Computed values

Tl$_{2}$Zr$_{2}$Sc$_{2}$C$_{3}$ (P$\bar{3}$m1, No. 164)
functional: r2SCAN
density: 7.81 g/cm³
energy above competing phases: 2 meV/atom
cohesive energy: 5.89 eV/atom
states at Fermi level: 0.16 per eV per atom

CdZn2F6 (Pbcn)
functional: r2SCAN
volume: 12 Å³ per atom

(110) Al$_{6}$Ba$_{4}$O$_{12}$Te surface (I$\bar{4}$3m, No. 217)
functional: r2SCAN
surface energy: 1.1 J/m²

(11$\bar{2}$) TaYb$_{2}$N$_{3}$ surface (C2/c, No. 15)
functional: r2SCAN
surface energy: 1.2 J/m²

VSb$_{2}$I$_{2}$ (P$\bar{3}$m1, No. 164)
functional: r2SCAN+D3
bulk modulus: 20 GPa

TcHg$_{11}$Te$_{4}$S$_{8}$ (P1, No. 1)
functional: r2SCAN+rVV10
magnetic moment: 0.0 μB per atom

(011) SnKCl$_{3}$ surface (Pna2$_{1}$, No. 33)
functional: r2SCAN+rVV10
surface energy: 0.2 J/m²

(111) PtNiMg$_{2}$ surface (Fm$\bar{3}$m, No. 225)
functional: r2SCAN
work function: 3.9 eV

Na$_{4}$PtO$_{4}$H$_{2}$ (Cmmm, No. 65)
functional: r2SCAN+rVV10
magnetic moment: 0.0 μB per atom

Sn$_{2}$Ra$_{3}$Te$_{6}$ (R$\bar{3}$c, No. 167), compare: mixture
functional: LDA
volume in LDA: 41.17 Å³ per atom
formation energy in LDA: -0.937 eV per atom

Y$_{2}$LiNa$_{2}$B$_{3}$N$_{6}$ (Pn$\bar{3}$m, No. 224)
functional: r2SCAN
volume: 12 Å³ per atom

Ag$_{6}$Ni$_{16}$As$_{7}$ (Fm$\bar{3}$m, No. 225)
functional: r2SCAN
shear modulus: 60 GPa
Young's modulus: 160 GPa

ThHfSi2O8 (C2/c)
functional: r2SCAN
formation energy: -3.5 eV per atom

NiP (Cmcm), (130) surface
functional: the study of adsorption in HSE06+D4 (starting from r2SCAN's structures)
adsorption energy of H by HSE06+D4: -0.67 eV
adsorption energy of S by HSE06+D4: -0.69 eV
adsorption energy of H less that of S by HSE06+D4: 0.02 eV

YOs2B2 (I4/mmm)
functional: r2SCAN
density: 10.80 g/cm³
energy above competing phases: 89 meV/atom
cohesive energy: 7.00 eV/atom
states at Fermi level: 0.45 per eV per atom

Be$_{2}$CaN$_{2}$ (P4/mbm, No. 127)
functional: HSE06
calculated band gap: 2.5 eV

Y$_{2}$NH$_{3}$ (I$\bar{4}$2d, No. 122)
functional: r2SCAN
magnetic moment: 0.0 μB per atom

KI (Pm$\bar{3}$m, No. 221)
functional: HSE06
calculated band gap: 4.4 eV
experiment: KI (rocksalt, Fm-3m): band gap = 6.0 eV

W$_{10}$V$_{2}$N$_{13}$ (Pmm2, No. 25)
functional: r2SCAN
largest atomic moment: 0.90 μB
magnetisation: 0.01 T
size of the spin polarisation at Fermi level: 3 %
lead of parallel spins over the best other order: -18 meV per magnetic atom

AlBe$_{2}$YB$_{12}$ (C2/c, No. 15)
functional: r2SCAN
formation energy: -0.2 eV per atom

HfGe53 (F-43m), (110) surface
functional: r2SCAN
surface energy: 1.1 J/m²

PaCo5H2 (Cmmm)
functional: r2SCAN
bulk modulus: 163 GPa

Tutton's salt K$_{2}$Zn(SO$_{4}$)$_{2}$·6H$_{2}$O
functional: r2SCAN
formation energy: -1.4 eV per atom

Ag2CuNbTe4 (P-42m)
functional: r2SCAN
bulk modulus: 24 GPa